Calculations on Ti in place of Si at the coincidence-lattice heterointerface of C54 TiSi2(001) and N-terminated TiN(111) (most stable site, one antisite atom per 1.38 nm², matched at 7:19 surface cells, rotated by 4.2°, TiN strained by -3.1% and -3.6%, with a the shortest axis and c the longest) with r2SCAN meta-GGA (remark: an idealized interface, with no sites tried inside the TiN) yield a shortest Ti-N bond length at the antisite atom of 1.96 Å, a shortest Ti-Si bond length at the antisite atom of 2.67 Å, a net Bader charge of the antisite Ti of 1.60 e, a Hirshfeld atomic magnetic moment of the Ti antisite atom of 0.00 μB and a Voronoi cell volume of the Ti antisite atom of 13.4 Å^3.